DFT results

| formula | symmetry | case | functional | result |
|---|---|---|---|---|
| RuFe2Pt | P4/mmm | +0.5% biaxial strain in the (001) plane | DFT (PBEsol) | out-of-plane strain normal to (001) -0.592 % |
| TaWC2 | P4/mmm, no. 123 | +0.75% biaxial strain in the (001) plane | PET-OMAD-S (machine-learned potential) | mean atomic volume 11 Å3/atom |
| Cd2HfGeO6 | R3, no. 146 | - | DFT (PBE) | E_f -2.0 eV/atom |
| ordered Cd0.75Zn0.25Te | P-43m, no. 215 | - | PBEsol+D3(BJ) | G_H 15.74 GPa; E_Hill 42.63 GPa; elastic stiffness coefficient c11 61.23 GPa; elastic stiffness coefficient c12 42.55 GPa; elastic stiffness coefficient c44 22.33 GPa |
| MoTaSTe3 | P3m1, no. 156 | - | PBE+D3(BJ) | E_f -0.5 eV/atom |
| PbSnS2 | R-3m, no. 166 | - | CHGNet 0.3.0 (machine-learned potential) | mean atomic volume 26 Å3/atom |
| Ga2BAsSb2 | Imm2 | - | PET-OMat-S (machine-learned potential) | θ_D from elastic constants 290.3 K |
| W3Ti4MoSi8 | Pm | +1.6% biaxial strain in the (010) plane, other dimensions held | r2SCAN meta-GGA | average nearest-neighbor distance 2.519 Å; smallest first-neighbour distance of tungsten 2.505 Å; longest W bond length in the first coordination shell 2.665 Å |